Computed values

r²SCAN ΔSCF on r²SCAN+rVV10 geometries gives a surface Zn atom (bonded to 3 O, and to Cl of the adsorbate; 1.7 Å below the adsorbate-free surface's top heavy atom) beside intact adsorbed MoO2Cl2 on pristine surface of amorphous InGaZnO$_{4}$ (adsorbed at a surface density of 0.86 × 10¹⁴ per cm²) (remark: its lab check passed, but had no case like this; one small patch, and a learned potential made the glass; partly dissociated, with a bond stretched by over 18%; at best metastable, as a reacted form is lower) an E$_{B}$(Zn 2p3/2) − E$_{B}$(substrate Zn 2p3/2) of 0.63 eV, a Zn 2p3/2 core-level shift excluding final-state screening, relative to the same line of the substrate of 0.61 eV and a Zn 2p3/2 XPS shift due to final-state effects, measured from the substrate's own peak of 0.02 eV. r²SCAN ΔSCF on r²SCAN+rVV10 geometries gives a surface Zn atom (bonded to 4 O; 1.3 Å below the adsorbate-free surface's top heavy atom; one of 4 alike) beside reacted InMe3 (split into C2H6In (on O) and CH3 (on Zn)) on ZnO(0001) (wurtzite, hydroxylated, 5.6 bridging OH/nm²) (adsorbed at a surface density of 0.92 × 10¹⁴ per cm²) (remark: its lab check passed, but had no case like this; the slab has an unscreened polarization field; the slab's own field lowers the top's lines by roughly 0.2 eV against the substrate's; other products may be lower) an E$_{B}$(Zn 2p3/2) − E$_{B}$(substrate Zn 2p3/2) of 0.45 eV and a Zn 2p3/2 core-level shift excluding final-state screening, relative to the same line of the substrate of 0.26 eV.